First-principles data

H-terminated Si(110) with one H per top-layer Si atom, etch step (*Si)(*SiH)SiF2 + H2O(g) → (*Si)SiF2(OH) + *SiH2 (H2O breaking the Si-Si chain bond; once the site has reacted with 1 HF), 1.25 nm² cell | RPBE//r2SCAN+rVV10 (remark: not checked against measurements) | reactant adsorption energy before reaction (negative means binding): 0.02 eV | reaction energy from the separated reactants to the product: 0.49 eV | minimum ΔE_rxn over the sites sampled (separated reactants → product): 0.33 eV
amorphous InGaZnO4, O atom (bonded to 3 In and 1 Zn at 2.02 to 2.34 Å), defect-free, quenched sample 5 | LAK on r2SCAN geometries (remark: such values missed their lab check; a learned potential made the glass) | ¹⁷O NMR quadrupolar coupling parameter C_Q: 1.94 MHz